DFT results

[transition-state theory on optB88-vdW//r2SCAN+rVV10 (no better than guessing on published processes)] NH₂/NH-terminated a-Si₃N₄ (4.3 and 4.3 nm⁻², respectively) versus OH-terminated a-SiO₂ (4.1 nm⁻²), initial uptake of dichlorobis(cyclopentadienyl)hafnium with no inhibitor, p_precursor = 10 Pa (remark: r2SCAN+rVV10 missed its lab check on sticking probabilities; first steps on ideal surfaces, not a film's selectivity; one patch of a glass that a learned potential made; the limits are for a further step that takes 1 s or no time; the reference surface relaxed to a lower form; the slab has a lower form; this approach missed its lab check on selectivity; uptake on SiO2 may be too low): lower bound of log10 of the Si₃N₄-to-SiO₂ uptake-rate ratio at 150 °C = -6.1, upper bound on log10(r_Si₃N₄/r_SiO₂) at 150 °C = -5.0